Task: estimate the PBE result for the (001) surface of Ta2NbGe6 [C222] (13.6 Å film).
Answer: work function 4.38 eV